Calculated properties

Mg3HgTe2Se2 (Cmm2) by mBEEF -> conduction-band effective mass 0.18 m0
Cr2Ag2SbS6 (C2/m) by r²SCAN -> conduction-band effective mass 0.54 m0